Simulation summary

When otavite (cadmium(II) carbonate) is calculated with HSE06, the electronic dielectric constant is 2.97, the min. optical phonon freq. (Γ point) is 103 1/cm and the highest phonon frequency at Γ with the non-analytical term correction is 1592 1/cm.